DFT results

Task: estimate the PBEsol result for CsRbTiBr$_{3}$I$_{3}$ (#5).
Answer: mean distance from the Ti site to its 6 nearest neighbours 2.624 Å

Task: estimate the rev-vdW-DF2 result for TiSnTe4 (P2/m).
Answer: mean distance from the Ti site to its 6 nearest neighbours 2.777 Å

Task: estimate the r2SCAN result for HfTiN2 (C2/m).
Answer: mean distance from the Ti site to its 6 nearest neighbours 2.197 Å

Q: What does PBEsol give for Ti3SiO8 (C2/m)?
A: The mean distance from the Ti site to its 6 nearest neighbours is 1.951 Å.

Task: estimate the PBE result for Li$_{2}$TiO$_{3}$ (#15).
Answer: mean distance from the Ti site to its 6 nearest neighbours 1.983 Å

Task: estimate the rev-vdW-DF2 result for TiPtTe$_{4}$ (#10).
Answer: mean distance from the Ti site to its 6 nearest neighbours 2.777 Å

Task: estimate the PBE+D3(BJ) result for Ti$_{3}$ZrSe$_{6}$Te$_{2}$ (#6).
Answer: mean distance from the Ti site to its 6 nearest neighbours 2.615 Å

Q: What does PBEsol give for ordered Hf$_{0.5}$Ti$_{0.5}$Se$_{2}$ (#7)?
A: The mean distance from the Ti site to its 6 nearest neighbours is 2.548 Å.

Q: What does PBE+D3(BJ) give for TiSn3S3Se5 (Pm)?
A: The mean distance from the Ti site to its 6 nearest neighbours is 2.538 Å.